Crystal, Space group, Case, observed, Functional, Remark, Bulk resistivity at room temperature [μΩ-cm]
YCu4Ag, F-43m, -, -, r2SCAN, -, 28.0
hexagonal Cu₃Ag, "P6̄m2, hexagonal", -, -, PBEsol, -, 2.9
orthorhombic TiRu₇, "Fmm2, orthorhombic", -, -, r2SCAN, -, 27.2
hexagonal Ti₄C₂AsSe, "P6̄m2, hexagonal", -, -, PBEsol, -, 33.3
In3NAsSb, P3m1, "+1% uniaxial strain along [1-100], other dimensions held", -, PBEsol, doubtful, 110.6
tetragonal Ta₄BN, "I4̄m2, tetragonal", -, -, PBEsol, -, 98.9
C54-TiSi₂, -, -, "resistivity 15 μΩ cm (C54, approximate)", r2SCAN, -, 11.1
tetragonal ZrPt₅Sb, "P4/mmm, tetragonal", -, -, r2SCAN, -, 44.0
La3P2S, P-3m1, -, -, PBEsol, -, 21.2
Ca2Cu3, P-3m1, -, -, PBEsol, -, 8.5
LaGe, Pnma, -, resistivity 67 μΩ cm (298 K), r2SCAN, -, 81.8
tetragonal Mg₂Y₃Ag, "P4/mmm, tetragonal", -, -, r2SCAN, -, 49.8
orthorhombic Mo₂Rh₃Ag₃, "Amm2, orthorhombic", -, -, PBEsol, -, 61.1
Sc4BSe3, Cmmm, -, -, r2SCAN, -, 26.5
hexagonal SrGa₂, "P6/mmm, hexagonal", -, -, r2SCAN, -, 28.3
orthorhombic V₃CN₂, "Amm2, orthorhombic", -, -, PBEsol, -, 23.1
La2Si2Te, R-3m, -, -, PBEsol, -, 25.6
hexagonal Sc₂N, "P6₃mc, hexagonal", -, -, PBEsol, -, 35.1
monoclinic Ti₂V₂N₃, "C2/m, monoclinic", -, -, r2SCAN, -, 72.3
tetragonal CaZr₂Pt₂, "I4/mmm, tetragonal", -, -, PBEsol, -, 20.4
orthorhombic AuPd₃, "Pmm2, orthorhombic", -, -, PBEsol, -, 18.4
orthorhombic Zr₂Ni₂Si, "Immm, orthorhombic", -, -, r2SCAN, -, 49.0
tetragonal ZrZnAl₂, "P4/mmm, tetragonal", -, -, r2SCAN, -, 6.5
trigonal TiZnB, "P3̄m1, trigonal", -, -, PBEsol, -, 33.8
Ta2NbMo3, P4/mmm, -, -, r2SCAN, -, 5.0
cubic PdAgZn₂, "Fm3̄m, cubic", -, -, PBEsol, -, 6.2
cubic TaPt₃, "Pm3̄m, cubic", on the lattice of TaRu3, -, r2SCAN, -, 45.9
EuGe2-type BaSi₂, -, -, -, r2SCAN, -, 32.5
tetragonal LaGa₃Al, "I4mm, tetragonal", -, -, PBEsol, -, 25.4
tetragonal ZrTa₂N, "P4/nmm, tetragonal", -, -, r2SCAN, -, 33.0
Y2GaSi2, Immm, -, -, r2SCAN, -, 27.1
IrRh2Al4, Cmmm, -, -, PBEsol, -, 12.6